Simulation summary

Q: What does r2SCAN meta-GGA give for a neutral Ba vacancy in Ba2Pd2Ge [Fdd2] (Ba-rich)?
A: The formation energy E_f is 1.56 eV.